Computed values

Compound & Space group & Case & Method & Result \\
\hline
NiTiSi4 & P4/mmm, no. 123 & -0.8% equibiaxial strain in (100) & DFT-PBEsol & electron-phonon interaction constant lambda 0.249; electronic MFP λ_e (T = 300 K) 11.09 nm \\
ordered Sn0.8Ge0.2Te & I4, no. 79 & - & DFT (r2SCAN) & lattice parameter a 9.963 Å; cell length c 6.379 Å; volumetric mass density 6.218 g/cm^3; avg. NN distance r_NN 2.965 Å; shortest bond length from Ge to its first coordination sphere 2.767 Å; longest center-to-vertex distance in the Ge coordination polyhedron 3.073 Å \\